Simulation summary

Within r²SCAN, CsK2Al3F12 (R-3m) is found to have an absolute value of the nuclear quadrupole coupling constant of potassium of 3.49 MHz, a K NQR frequency ν_NQR (highest line) of 1.75 MHz, a principal EFG component V_zz at the Al site of -3.34 ×10²¹ V/m², an asymmetry parameter η of the Al EFG tensor of 0.08, an absolute value of the nuclear quadrupole coupling constant of aluminum of 11.8 MHz and an Al NQR frequency ν_NQR (highest line) of 3.55 MHz. K3AsO3Se (P21/m) was studied in HSE06, where its calculated minimum vertical gap between the valence and conduction bands equals 4.06 eV and its calculated fundamental gap including spin–orbit effects equals 4.00 eV. orthorhombic Cu1 La2 Sc1 Se5 (Cmc2₁) was studied in r²SCAN shifted to the HSE06 gap, where its index of refraction along a at a wavelength of 589 nm equals 3.00, its index of refraction along b at a wavelength of 589 nm equals 3.26 and its index of refraction along c at a wavelength of 589 nm equals 3.09. Sr2Cu4Zn3Ga (P-4m2) was studied in r²SCAN, where its absolute value of the nuclear quadrupole coupling constant of gallium equals 1.78 MHz and its Ga NQR frequency ν_NQR (highest line) equals 0.892 MHz.